Calculated properties

Calculations on a sheet of CaTlTeI [R3m] (2 layers) with HSE06 yield a calculated Eg^dir of 1.198 eV. Experiment gives Ga2S3 (Cc) a band gap of 3.2 eV. With LDA, we obtain for Ga2S3 [Cmc21] a calculated Eg^dir of 1.635 eV. With r2SCAN, we obtain for Ca5 Se6 Sr1 [C2/m, #12] a calculated Eg^dir of 3.172 eV. With r²SCAN+rVV10, we obtain for the (010) surface plane of scrutinyite (PbO2) (slab thickness = 14.8 Å) a calculated Eg^dir of 0.508 eV.